- In2SSe2 (space group Imm2, No. 44): PET-OMat-S (machine-learned potential) G_Hill 12.26 GPa, Young's modulus E in the Hill approximation 30.21 GPa, Hill-averaged Poisson ratio 0.232, polycrystalline longitudinal sound velocity 2.760 km s⁻¹, polycrystalline shear wave velocity 1.630 km s⁻¹, Θ_D (elastic) 172.6 K
- GdCuO2 (space group P63/mmc), -1% biaxial strain in the (0001) plane: rigid-ion Morse (force field) (remark: doubtful: it relaxed to a cell whose proportions differ from the given one's by over 8%) volume per atom 15.6 Å3/atom
- AuNbTa2 (space group P4/mmm, No. 123): r²SCAN+SOC calculated VBM–CBM gap 0.00 eV
- kesterite CZGeS (space group I-4, No. 82): PBEsol (remark: without LO-TO splitting) highest optical phonon frequency at Γ 363 cm-1
- Ba2LaTaO6 (space group C2/m): HSE06 volume per atom 16.1 Å3/atom
- AsIn5P2Sb2 (space group I-4m2, No. 119): PBEsol heat of formation -0.12 eV atom⁻¹
- AuPt2 (space group P-3m1, No. 164): HSE06 (remark: doubtful: it includes the strain energy of another functional's geometry) heat of formation 0.03 eV atom⁻¹
- CCrTa (space group P3m1, No. 156): PBEsol heat of formation -0.33 eV atom⁻¹